gallium nitride, H–Mn defect pair (H_i–Mn_Ga), charge 0, spin 5/2, about C3v symmetry, nucleus: Ga with 4 N at 1.90 to 1.96 Å, 3.28 Å from the atom with the most spin, mean of 6 alike / HSE06 hybrid DFT / quadrupole coupling eQVzz/h of ⁶⁹Ga: -10.1 MHz / field-gradient asymmetry η: 0.50 / net spin on the atom (in its Voronoi cell): 0.010 electrons / net s spin on the atom (in its PAW sphere): 0.004 electrons / net p spin on the atom (in its PAW sphere): 0.004 electrons / net d spin on the atom (in its PAW sphere): 0.003 electrons